First-principles data

Compound & Symmetry & Case & Method & Formation energy [eV] \\
\hline
Cr$_{2}$LiNaO$_{4}$ & P-1 & neutral V$_{Cr}$, vs. pure elements, 32 atoms/cell & PBE & 3.6 \\
SnSi4Ge5 & Cm & neutral Si vacancy (site 2 of 4), 30-atom cell, from the pure elements & PET-OMat-S (machine-learned potential) & 2.5 \\